First-principles data

We ran rev-vdW-DF2 on the WF adsorbate on a tetragonal WSi2(112) slab with Si termination and a pre-existing O adlayer of 9.6 atoms nm⁻² (1.24 nm² surface supercell) (remark: this method missed its lab check on clean surfaces; the surface itself rearranges; the layer rearranges into a lower form than its reference; an adsorbed state may be short-lived; the search may have missed a lower arrangement of the layer; may include a further rebuilding of the surface) and found that its formation energy (against W(s), HF(g) and H2(g)) is -0.20 eV and its change in adsorption energy from the clean surface (positive if weaker) is 0.60 eV.
We ran HSE06 on r²SCAN+rVV10 geometries on rock salt AlN with Mg on 8.33% of the cation sites and Sn on 8.33% of the cation sites (stress-free, one quasi-random Al40Mg4Sn4N48 cell) (remark: not checked against measurements) and found that its highest filled level relative to the wurtzite phase's (aligned at the anions) is 0.42 eV and its lowest empty level relative to the wurtzite phase's (aligned at the anions) is 1.39 eV.
When the complex formed by Al replacing Hf and Y replacing Hf (AlHf–YHf) in ordered Hf0.5Zr0.5O2 in Pc (polar orthorhombic phase, Hf and Zr in alternate (001) planes, charge -1, spin 1/2, about C1 symmetry, nucleus: Al with 6 O at 1.90 to 2.01 Å, part of the defect, 1.9 Å from the atom with the most spin) is calculated with DD-PBE0 on HSE06 geometries (remark: this charge is never the stable one; the isotropic part lacks core polarization), the isotropic ²⁷Al hyperfine coupling a is -29.1 MHz and the axial ²⁷Al hyperfine coupling b (A∥ = a + 2b) is 0.92 MHz.
We ran r²SCAN+rVV10 on the reaction Sn-O + H2 → Sn-H + H-O of one molecule with one Sn-O bond in a-SnO2 (unreacted molecule adjacent to a 2.05 Å bond picked for a low-energy TS, target Sn 5-fold coordinated by O, leaving O 3-fold by Sn at 102° and 131° to the bond) (remark: a learned potential made the glass; other bonds change too) and found that its Bader charge of the attacked Sn is 2.51 e, its Bader charge of the leaving O is -1.26 e, its Bader charge of the molecule's attacking H is -0.13 e and its Bader charge of the transferred H is 0.16 e.
When a Cl atom (in Cl3HW; bonded to W; Cl-W 2.27 Å) of the adsorbed product of the step O-WCl4* + AlHMe2 → O-WHCl3* + AlMe2Cl (earlier: WCl5 binds at O-H and loses Cl as HCl) on α-cristobalite SiO2(101) slab with single (Q3) silanols at a coverage of 4.9 nm⁻² (adsorbed at an areal density of 0.61/nm²) is calculated with r²SCAN on r²SCAN+rVV10 geometries (remark: the product may have lower forms), the Bader charge of Cl (ground state) is -0.47 e.
When an O atom (bonded to 4 Zn; 2.90 Å from the defect) at an O vacancy holding one H (charge +1; as H on metal; the missing O was bonded to 4 Zn; nearest metals Zn at 1.6 Å, Zn at 2.0 Å, Zn at 2.1 Å, Zn at 2.9 Å and Zn at 3.5 Å) in amorphous GaZnO_x (Ga/Zn = 1/5) is calculated with HSE06 on r²SCAN geometries (remark: such values missed their lab check; a learned potential made the glass), the quadrupole coupling C_Q of ¹⁷O is 2.47 MHz.
When a Ni interstitial defect (Ni_i) in cubic boron arsenide (in the lowest-energy configuration along its migration path) is calculated with r2SCAN (remark: not checked against measurements), the isotropic principal value of the elastic dipole (positive if it expands the crystal) (charge 0) is 7.0 eV.
When Ni replacing Cu at the coincident-site interface formed by Al-terminated θ-CuAl2(001) and Ta-terminated WC-type TaN(0001) (minimum-energy site, areal solute density 1/1.08 nm⁻², commensurate 3:15 surface cells, θ = 15°, ε(TaN) = 0.1%, -3.7%) is calculated with r2SCAN (remark: an idealized interface, with no sites tried inside the TaN), the shortest Ni-Al distance from the solute is 2.35 Å, the shortest Ni-Cu distance from the solute is 2.37 Å, the Bader charge of the Ni solute is -3.54 e and the Voronoi volume of the Ni solute is 12.1 Å³.
When the reaction [Mo(OH)4(H2O)2] + C2H5NO2 ⇌ [Mo(C2H4NO2)(OH)3(H2O)] + 2 H2O in aqueous solution (ligand, in any protonation state: glycinate) is calculated with PBE0-D3(BJ)/SMD//B3LYP-D4 with no outer waters (remark: not checked against measurements, and ωB97M-V/SMD's mean absolute error on binding constants is 9.3 log units), the log10 of the equilibrium constant at 25 °C is 9.5.
When the breaking of the Al-O bond in a cluster model of Al2O3, AlF2(H2O)-OAl(OH)2(H2O), on reaction with F⁻ in the aqueous phase (plus 3 explicit H2O, etchant conc. 1 M, route beginning with attachment of the incoming group to the metal) is calculated with ωB97M-V/C-PCM//B3LYP-D4 (remark: this method missed its lab check; the metal has fewer neighbors than in many solids, so may react far more easily than its film; the metal may hold too few waters; ωB97M-V's barriers on metals are below measured ones; forms with a further bridge, which can be much lower, were left out), the Gibbs energy barrier at 25 °C (largest rise from the reactants or any minimum reached first) is 43.7 kJ/mol and the log10 of the Eyring rate per bond in s⁻¹ (25 °C, 1 mol/L of etchant) is 5.1.
We ran HSE06 on interstitial Pt in cubic SrTiO3 in Pm-3m (remark: a lower state may be missing; a further charge may be stable; a charge may not be stable; this method missed its lab check) and found that its highest stable charge is 4 e.
We ran HSE06 on r²SCAN geometries on an O atom (bonded to 4 Zn; 2.72 Å from the defect) at an O vacancy holding two H (charge 0; as two H on metals; the missing O was bonded to 4 Zn; nearest metals Zn at 1.7 Å, Zn at 2.0 Å, Zn at 2.1 Å, Zn at 2.6 Å and In at 3.1 Å) in amorphous InZnO_x (In/Zn = 1/5) (remark: such values missed their lab check; a learned potential made the glass) and found that its quadrupole coupling C_Q of ¹⁷O is -2.18 MHz.
When an O atom (bonded to 4 In at 2.03 to 2.58 Å) in amorphous mixed oxide of indium, gallium and zinc in the atomic proportions 4:1:1 (pristine structure from quench run 6) is calculated with r²SCAN with semicore states (remark: such values missed their lab check; a learned potential made the glass), the quadrupole coupling C_Q of ¹⁷O is 2.14 MHz.
When Mn diffusing by the vacancy mechanism in Nb4N3 (niobium nitride) in I4/mmm (substitutional on the Nb site, paired with V_Nb) is calculated with PBEsol on r²SCAN geometries, the magnetic moment of Mn (at the transition state) is 2.20 μB.
When gaseous ZnCl (name: zinc monochloride) is calculated with binary-encounter-Bethe (BEB) theory on G0W0 levels//ωB97X-D3(BJ) (remark: this method missed its lab check), the peak total electron-impact ionization cross section is 6.95 Å².
We ran PBEsol on rescaled r²SCAN geometries on the Cl-O pair (Cl on Mo's site and interstitial O) in molybdenum in Im-3m (108-atom host supercell) (remark: not checked against measurements; the interaction reaches far, so further shells and periodic images may matter; only an order of magnitude, with no vibrational entropy) and found that its log10 of the equilibrium pairing constant (the pairs' concentration over the product of the lone atoms', all per host atom, in dilute solution at 100 °C) is 25.5 and its log10 of the equilibrium pairing constant (the pairs' concentration over the product of the lone atoms', all per host atom, in dilute solution at 400 °C) is 13.9.